Calculated properties

When Sb2Se2Te [R-3m] (+2% biaxial (0001) strain at constant perpendicular cell length) is calculated with hybrid DFT (HSE06), the calculated minimum direct energy gap is 0.474 eV.